We ran DD-r2SCAN on substitutional scandium on the silicon site in low quartz (silicon dioxide) (ground-state configuration in each charge state) (remark: not checked against measurements) and found that its lowest principal value of the elastic dipole (positive if it expands the crystal) (charge -1, Fermi level at the valence band top) is 0.8 eV, its middle principal value of the elastic dipole (positive if it expands the crystal) (charge -1, Fermi level at the valence band top) is 4.5 eV and its highest principal value of the elastic dipole (positive if it expands the crystal) (charge -1, Fermi level at the valence band top) is 10.5 eV.